Calculated properties

HSE06, on the structure from rev-vdW-DF2 run on SnGeO4 (Cmmm) finished: electronic permittivity in HSE06 = 4.04
HSE06, on the structure from r²SCAN run on monoclinic rubidium tantalate finished: electronic permittivity in HSE06 = 3.31